DFT-HSE06 gives the (001) facet of matlockite-type praseodymium oxide chloride (Cl-terminated, with Pr beneath, from the bulk band edges) (remark: 4f levels left out) a CBM depth below vacuum of 2.11 eV.
DFT-r2SCAN predicts that the (101) surface of La2Rh3Sn5 [Ibam] (ending in Rh over Sn) has an E_surf of 0.92 J m⁻².
r2SCAN+rVV10 gives rhombohedral Bi2SnS4 (bismuth tin sulfide) [R-3m, no. 166] a distance between the nearest bismuth and sulfur atoms of 2.72 angstrom and a distance between the nearest tin and sulfur atoms of 2.88 angstrom.
r2SCAN with HSE06 band edges predicts that a Cr atom occupying a Cu lattice site in stannite Cu2HgGeS4 [I-42m, no. 121] has an unpaired-spin count for q = +1 of 4 and an unpaired-spin count for q = 0 of 5.
DFT-HSE06 gives a N atom occupying an O lattice site in quartz-type boron arsenate [P3_121, no. 152] (Wyckoff position 6c at (0.13, 0.72, 0.29)) a (+/0) CTL above the VBM of 1.26 eV, a (+/0) CTL below the CBM of 5.30 eV, a (0/-) CTL above the VBM of 3.35 eV and a (0/-) CTL below the CBM of 3.22 eV.
DFT-HSE06 gives the P-vacancy pair (P_Si–V_N) in β-trisilicon tetranitride (remark: P_Si–v_N can rearrange into a lower defect) a binding energy for EF at the VBM (isolated defects minus complex) of -1.11 eV, a binding energy for EF at midgap (isolated defects minus complex) of 2.25 eV and a binding energy for neutral defects (isolated defects minus complex) of 4.09 eV.
DFT-r2SCAN predicts that a disordered solid solution of ScSe0.733As0.267 [Fm-3m, no. 225] has a mixing enthalpy ΔH_mix of -38.0 meV atom⁻¹, an interaction parameter Ω of -0.389 eV per shared site, a calculated density of 4.99 g cm⁻³ and an excess volume relative to Vegard's law of 0.2 %.
r2SCAN+rVV10 with HSE06 band edges gives Cu vacancy in BaYCuSe3 [Cmcm] (in the growth that favours it most) an energy of defect formation with the Fermi level at the gap centre of -0.12 eV.
DFT-HSE06 gives a Sb monovacancy in monoclinic diantimony trisulfide (Sb2S3) [C2/m, no. 12] (crystallographic site 4i, (x, y, z) = (0.13, 0, 0.49)) a (+/3-) CTL above the VBM of 0.80 eV and a (+/3-) CTL below the CBM of 0.81 eV.
r2SCAN+rVV10 gives monoclinic NiPt2Se6 (nickel platinum selenide) [C2/m, no. 12] an ionisation energy of the monolayer of 5.69 eV, a 1L electron affinity of 4.89 eV, a monolayer thickness between outermost atomic centers of 2.68 angstrom, an interlayer distance in the bulk crystal of 5.70 angstrom and a shortest interlayer contact of 3.69 angstrom.
r2SCAN on a learned potential's paths predicts that O vacancy diffusion in post-perovskite calcium iridate (path: the easiest) has a migration barrier of 2.40 eV.
r2SCAN+rVV10 with HSE06 band edges gives a Ni atom occupying a Sn lattice site in kesterite AgCuZnSnSe4 (remark: further charges may be stable) a (0/-) CTL above the VBM of 0.31 eV and a (0/-) CTL below the CBM of 0.48 eV.